According to DFT (PBE), AlGaNP (space group Pc) (2 + 2 superlattice) has an average distance from Ga to the nearest atom of 2.062 Å and an average distance from Al to the nearest atom of 1.961 Å.

According to DFT (PBEsol), InGaNAs (space group Pc) (2 + 2 superlattice) has an average distance from Ga to the nearest atom of 1.986 Å and an average distance from In to the nearest atom of 2.229 Å.